{"compound": "ordered Ta0.75Nb0.25S2", "space_group": "Imm2, No. 44", "method": "PET-OMat-S (machine-learned potential)", "remark": "doubtful: it includes the strain energy of another functional's geometry", "energy of mixing from TaS2 and NbS2 in the P63/mmc structure [meV/atom]": -1.006}